pristine W(110), B atom (bonded to 4 H and B) of intact adsorbed B2H6, coverage 0.88 per nm²
functional: r2SCAN+rVV10
remark: partly dissociated, with a bond stretched by over 18%; at best metastable, as a reacted form is lower
distance from B to its nearest bonded H neighbour: 1.19 Å
distance from B to its farthest bonded H neighbor: 1.29 Å
B-B bond distance: 1.80 Å
vertical distance above the highest heavy atom of the adsorbate-free surface: 3.7 Å

bare Mo(110) surface, reaction Mo(cht)(CO)3 → Mo(cht)(CO)3* (between the inhibitors; Mo(cht)(CO)3 = tricarbonyl(cycloheptatriene)molybdenum) at a full inhibitor layer of ethanol (bound by EtOH → C2H5O* + ½ H2; 5.9 per nm²), less one molecule per cell,, 1.54 nm² cell, gas at 10 Pa
functional: transition-state theory on optB88-vdW//r2SCAN+rVV10
remark: not checked against measurements; from a constrained structure, not a true saddle; the inhibitors move aside, over an unknown barrier; the reference layer relaxed to a lower form; the top may be a constrained point on the way into the layer; with estimated vibrations
log₁₀ of the net reaction rate per surface site (s⁻¹) at 150 °C, side reactions ignored: -10.1
log₁₀ of the net reaction rate per surface site (s⁻¹) at 250 °C, side reactions ignored: -9.0
log₁₀ of the net reaction rate per surface site (s⁻¹) at 350 °C, side reactions ignored: -8.1

HCl* dissociation into Cl* and H* on N-precovered, Si-terminated tetragonal MoSi2(112) (9.7 N/nm²), 1.24 nm² cell
functional: r2SCAN+rVV10//rev-vdW-DF2
remark: not checked against measurements; the surface itself rearranges; an adsorbed state may be short-lived; only a state on top of the layer, and a chemisorbed one may have been missed; the layer rearranges into a lower form than its reference; the layer has a lower arrangement that the search missed; may include a further rebuilding of the surface
reaction energy at infinite separation of the adsorbed species: -2.24 eV

a 6-atom Rh cluster on hydroxylated α-Al2O3(0001), with 15.3 bridging OH per nm², lowest form found, unreacted with the surface
functional: r2SCAN+rVV10
remark: this method missed its lab check
binding energy per atom relative to isolated adatoms (positive = bound): 2.15 eV
energy required to detach a single atom from the cluster onto the bare surface as an isolated adatom: 2.83 eV
excess energy per atom relative to the bulk metal: 2.53 eV
mean adsorption energy per atom relative to free atoms (positive = exothermic): 3.25 eV
energy to split into supported clusters of 4 and 2 atoms: 3.90 eV
energy to split into supported clusters of 3 and 3 atoms: 4.21 eV

selenium–gold neutral-atom pair in isolation, lowest electronic state found
functional: scalar-relativistic r2SCAN
HOMO energy at 1.4 Å: -5.20 eV
HOMO energy at 1.5 Å: -5.18 eV
HOMO energy at 1.6 Å: -5.19 eV
HOMO energy at 1.8 Å: -5.27 eV
HOMO energy at 2 Å: -5.39 eV
HOMO energy at 2.2 Å: -5.50 eV

Pca2_1 Hf0.5Zr0.5O2 (111) slab in vacuum (5 cation layers), polar axis c, Hf and Zr in alternate planes, in-plane lattice relaxed, with areas as cut, bare
functional: one-shot HSE06 on r2SCAN+rVV10 orbitals and geometries
remark: not checked against measurements; includes the effect of the field from its faces' net charge
slab energy in excess of the bulk crystal divided by the total area of both surfaces: 1.257 J/m^2
excess energy over the monoclinic bulk crystal (space group P21/c): 422.1 meV per cation

reaction 9/2 [Cu(Me-amd)]2(g) + 9 [Al(CH3)2Cl]2(g) → Cu9Al4(s) + 9 Al(Me-amd)Cl2(g) + 5 Al(CH3)3(g) + 21 CH3(g), Me-amd: N,N'-dimethylacetamidinate
functional: ωB97M-V with measured sublimation enthalpies and rev-vdW-DF2's formation energy of the solid
remark: this method missed its lab check
298 K reaction enthalpy: 28.34 eV

amorphous In-Ga-Zn-O (In:Ga:Zn = 10:1:1), In atom (neighbours O at 2.13, 2.16, 2.23, 2.23 and 2.51 Å; H at 1.85 Å; nearest metal In at 3.27 Å; 1.85 Å from the defect) at an O vacancy holding one H (charge -1; as H on metal; the missing O was bonded to 3 In; nearest metals In at 2.1 Å, In at 2.1 Å, In at 3.1 Å, In at 3.6 Å and Ga at 3.7 Å)
functional: LAK on r2SCAN geometries
remark: such values missed their lab check, which had only other elements; a learned potential made the glass; it may ionize in a larger cell; metals trap two of the electrons, and in HSE06 such forms are almost never as stable as charge +1; includes a lasting rearrangement of the glass
¹¹⁵In quadrupole coupling C_Q (eQV_zz/h): -274 MHz
quadrupolar asymmetry parameter ηQ: 0.78

SiC (#186), single-layer Shockley stacking fault, (4,2) in Zhdanov's notation, in the (0001) plane, 6H polytype, Zhdanov numbers counted towards the Si face, under 2% compressive biaxial strain in the plane, repeated every 45 Å
functional: r2SCAN
remark: not checked against measurements
computed Eg without the fault: 2.276 eV

gas-phase reaction Ga(tBu)3 → Ga(tBu)2 + tBu
functional: CCSD(T)//PBE0-D3(BJ)
remark: not checked against measurements
BDE at 298 K: 260.7 kJ/mol

the transition state of the gas-phase ligand exchange Ir(EtCp)(cod) + Al(CH3)3 → Ir(CH3)(cod) + Al(EtCp)(CH3)2, singlet path, step 1 of 2; cod: 1,5-cyclooctadiene
functional: ωB97X-D3(BJ)
modulus of the imaginary frequency ω‡: 104 1/cm
q_Hirshfeld (first reactant fragment): 0.24 e

slab of Pca2_1 Hf0.5Zr0.5O2(111) in contact on both sides with the (111) surface of short-circuited rhodium electrodes, 6 cation planes thick, ordered alloy, fcc Rh strained to fit the film, abrupt single-domain model, polarization counted from cubic fluorite, polarized from bottom to top, with one O vacancy just under cation plane 3 from the bottom (by its place in the cubic fluorite), on a site that is fourfold in the bulk, one per 45 Å², neutral cell
functional: RPBE on r2SCAN+rVV10 geometries
remark: not checked against measurements
uncorrected E_vac relative to O2 at 0 K: 5.39 eV

boron–cobalt neutral-atom pair in isolation, lowest electronic state found, spin-unrestricted
functional: scalar-relativistic MP2
remark: unlike r2SCAN's
net number of unpaired spins at a separation of 0.2 Å: 0.00
net number of unpaired spins at a separation of 0.4 Å: 0.00
net number of unpaired spins at a separation of 0.45 Å: 0.00
net number of unpaired spins at a separation of 0.5 Å: 0.00
net number of unpaired spins at a separation of 0.6 Å: 0.00
net number of unpaired spins at a separation of 1.3 Å: 0.00

cubic Y2O3, fluorine in an interstitial position
functional: DD-RSH-CAM
nearest-neighbour F–Y distance, charge state -1: 2.33 Å

fluorinated (110) surface of rutile SnO2 bearing 4.7 terminal and 4.7 bridging F atoms per nm², following uptake of 4.7 HF molecules per nm², 1.29 nm² cell
functional: r2SCAN+rVV10
remark: a rebuilt layer, which a real surface needn't reach; sensitive to the slab's thickness
q_O from Bader analysis before modification, averaged over surface O that will bond to 1 added H: -1.30 e
mean net atomic charge (Bader) after modification, surface O with 1 added H neighbors: -1.29 e
pre-modification average O–Sn back-bond distance (bonds that remain unbroken) at surface O sites that bind 1 added H: 2.047 Å
mean bond distance from surface O carrying 1 added H to its back-bonded Sn neighbours, intact bonds, after modification: 2.067 Å

gas-phase dissociative electron attachment e⁻ + TaF5(PMe3) → TaF4(PMe3) + F⁻
functional: r2SCAN-D4//ωB97X-D3(BJ)
remark: not checked against measurements
thermodynamic threshold energy at 0 K: 3.04 eV

halite-structured Al0.75Sc0.25N with a cation-site Ca occupancy of 12.5% and compensating nitrogen vacancies making up 4.17% of the N sublattice, stress-free, one quasi-random Al30Sc12Ca6N46 cell
functional: HSE06 on r2SCAN+rVV10 geometries
remark: not checked against measurements
ΔE_VBM with respect to the wurtzite phase (aligned at anion sites): 0.56 eV
conduction band minimum relative to that of the wurtzite phase, anion-aligned: 0.37 eV

amorphous InGaZnO4, In atom (bonded to 5 O; 2.27 Å from the defect) at an O vacancy (charge +2; the missing O was bonded to 3 In and 1 Zn; nearest metals Zn at 1.7 Å, In at 2.2 Å, In at 2.3 Å, Ga at 3.1 Å and Ga at 3.3 Å)
functional: r2SCAN
remark: such values missed their lab check, which had only other elements; a learned potential made the glass; includes a lasting rearrangement of the glass
¹¹⁵In quadrupole coupling C_Q (eQV_zz/h): 220 MHz
quadrupolar asymmetry parameter ηQ: 0.53

gaseous Mo(O)MeCl⁺, doublet, cation of: chloro(methyl)oxomolybdenum
functional: ωB97X-D3(BJ)
zero point energy (ZPE): 1.072 eV
lowest normal-mode frequency (harmonic): 99 1/cm
highest harmonic frequency ω_max: 3203 1/cm

amorphous In-Ga-Zn-O (In:Ga:Zn = 2:1:1), 36 In atoms, defect-free, quenched sample 3
functional: r2SCAN
remark: not checked against measurements; a learned potential made the glass
atom-to-atom spread (1σ) of the initial-state In 1s shift: 0.30 eV
min. In 1s ΔEB (initial state, vs. mean): -0.68 eV
ΔBE_max(In 1s) (initial-state approximation, referenced to the site average): 0.76 eV

*Ti(NH)I → *Ti(NH) + *I on the N/Ti-terminated TiN(100) facet
functional: r2SCAN+rVV10//rev-vdW-DF2
remark: this method puts whole depositions too far uphill
reaction energy at infinite separation of the adsorbed species: 1.42 eV

krypton–palladium neutral-atom pair in isolation, lowest electronic state found, positive if the Pd end is positive
functional: scalar-relativistic r2SCAN
μ(R = 1.3 Å): 1.59 D
μ(R = 1.4 Å): 1.62 D
μ(R = 1.5 Å): 1.52 D
μ(R = 1.6 Å): 1.32 D
μ(R = 1.8 Å): 0.83 D
μ(R = 2 Å): 0.33 D

the aqueous conversion of [Al(C6H16NO3)(OH)(H2O)4]³⁺ (octahedral, singlet, ligand bound by 1 alcohol OH, protonated at alcohol O ×2, amine N and coordinated alcohol O) to [Al(C6H15NO3)(H2O)5]³⁺ (octahedral, singlet, ligand bound by 1 alcohol O, protonated at alcohol O ×2 and amine N), balanced by liquid water; ligand, in any protonation state: triethanolamine
functional: r2SCAN-D4/SMD//B3LYP-D4 with no outer waters
remark: not checked against measurements
ΔG° at 25 °C: 19.2 kJ/mol

the gas-phase reaction SiCl3(OMe) → SiCl3 + OMe
functional: a collision-limit estimate on PBE0-D3(BJ)
remark: not checked against measurements
upper bound on log10(k∞/s⁻¹) at 200 °C: -31.5
upper bound on log10(k∞/s⁻¹) at 300 °C: -22.7
upper bound on log10(k∞/s⁻¹) at 400 °C: -16.5

Si on Mo's site in a stack of amorphous Al2O3 between Mo(110) electrodes, in the electrode's outer plane at interface 1, at a site bonded to 3 Al + 10 Mo, 8.9×10¹³ per cm²
functional: PBEsol
remark: one site in one model
atoms-in-molecules (AIM) net charge on the silicon atom: -0.63 e

an isolated pair of neutral C and Lu atoms, lowest electronic state found, head-on collision, by centre-of-mass energy
functional: scalar-relativistic MP2
remark: not checked against measurements
turning-point distance for a collision energy of 1 eV: 1.454 Å
turning-point distance for a collision energy of 30 eV: 1.043 Å
turning-point distance for a collision energy of 100 eV: 0.829 Å
turning-point distance for a collision energy of 300 eV: 0.632 Å
turning-point distance for a collision energy of 1000 eV: 0.4331 Å
turning-point distance for a collision energy of 3000 eV: 0.2871 Å

interstitial H atom in the vicinity of the a-HfO2/a-InGaZnO4 interface, 6.8 Å into the amorphous InGaZnO4 from interface 1, bonded to 1 O at charge +1, bonded to 1 O at charge -1
functional: HISS
remark: one site in one model; shallow levels aren't counted
charge state stable throughout the band gap of amorphous InGaZnO4: 1 e

one F atom replacing one O atom in amorphous In-Ga-Zn oxide (In:Ga:Zn atomic ratio 5:1:6), mean over sites
functional: HISS
remark: a learned potential made the glass; not checked against measurements; the sites that gave a value needn't be typical
reaction energy Er for occupying the vacant O site from ½F2 (charge state going from +2 to +1, electron chemical potential at the CBM, negative if downhill): -4.91 eV

F-terminated β-Ga2O3(010) (11.6 F/nm²), reaction Ga(CH3)* + F* + CH4(g) → Ga(CH3)2* + HF(g) at a top Ga atom (originally bonded to 3 F and 2 O), 1.37 nm² cell
functional: r2SCAN+rVV10
remark: not checked against measurements; a state may be metastable; the surface is metastable, as it has a lower form
energy change on ligand uptake: 2.32 eV

dissociative ionization of gaseous SnClI into SnCl + I⁺ + 2 e⁻ by electron impact
functional: r2SCAN-D4//ωB97X-D3(BJ)
remark: not checked against measurements
thermodynamic threshold energy at 0 K: 13.14 eV

In/V co-substituted rutile TiO2 (1 In and 1 V per 8 f.u., each replacing one Ti), lowest arrangement found, stress-free, space group P1, the ideal rutile cell's axes a ≤ b
functional: PBEsol
remark: not checked against measurements
a-axis lattice constant: 4.647 Å
lattice parameter b: 4.654 Å
c lattice parameter: 2.972 Å
unit-cell volume per formula unit (V/Z): 32.14 Å3
maximum deviation of the cell angles from 90°: 0.5 deg

amorphous HfO2 surface with an OH density of 6.7 nm⁻², tetrakis(dimethylamido)hafnium adsorbed on a full inhibitor layer of hexamethyldisilazane (bound by SiMe3(NHSiMe3) + H* → SiC3H9* + SiC3H11N; 2.5 per nm²), less one molecule per cell,, 1.19 nm² cell, gas at 10 Pa
functional: transition-state theory on optB88-vdW//r2SCAN+rVV10
remark: not checked against measurements; one patch of a glass that a learned potential made; with estimated vibrations
log10 θeq of the intact molecule at 250 °C, neglecting reactions: -3.3